DFT results

At the GGA-PBEsol level, orthorhombic CuCd [Amm2, orthorhombic] shows a density of 8.805 g/cm³ and a lattice constant c of 8.280 Å.

According to GGA-PBE, MoAg [R-3m] has a density of 10.27 g/cm³, a mean distance to the nearest neighbour of 2.770 Å, a lattice constant a of 2.770 Å, a lattice constant c of 14.87 Å and a shortest distance from Mo to another atom of 2.770 Å.

At the GGA-PBE level, tetragonal Au2LiAs2 [I4/mmm, tetragonal] shows a density of 8.569 g/cm³, a mean distance to the nearest neighbour of 2.721 Å, a lattice constant a of 4.441 Å, a lattice constant c of 10.82 Å and a mean distance from the As site to its first shell of neighbours of 2.447 Å.

According to GGA-PBEsol, LiCuSn [P63/mmc] has a density of 6.390 g/cm³, a mean distance to the nearest neighbour of 2.668 Å, a lattice constant a of 4.461 Å, a lattice constant c of 5.705 Å and a mean distance from the Li site to its 14 nearest neighbours of 2.931 Å.

At the GGA-PBEsol level, LiCu2H6 [P321] shows a density of 3.733 g/cm³, a mean distance to the nearest neighbour of 1.700 Å, a lattice constant a of 4.268 Å, a lattice constant c of 3.951 Å and a mean distance from the Cu site to its 6 nearest neighbours of 1.662 Å.

At the r²SCAN level, rhombohedral AgSbTeSe [R3m, rhombohedral] shows a density of 6.962 g/cm³, a mean distance to the nearest neighbour of 2.918 Å, a lattice constant a of 4.225 Å, a lattice constant c of 20.19 Å and a mean distance from the Ag site to its 6 nearest neighbours of 2.936 Å.

At the rev-vdW-DF2 level, hexagonal ZrSeTe [P-6m2, hexagonal] shows a density of 5.954 g/cm³, a mean distance to the nearest neighbour of 2.820 Å, a lattice constant a of 3.780 Å, a lattice constant c of 13.42 Å and a mean distance from the Zr site to its 6 nearest neighbours of 2.820 Å.

According to GGA-PBEsol, tetragonal MgCl2 [P42/mnm, tetragonal] has a density of 2.446 g/cm³, a mean distance to the nearest neighbour of 2.477 Å, a lattice constant a of 5.911 Å, a lattice constant c of 3.700 Å and a mean distance from the Cl site to its 3 nearest neighbours of 2.495 Å. When MgCl2 (R-3m) is measured, the density is 2.325 g/cm³ (298 K).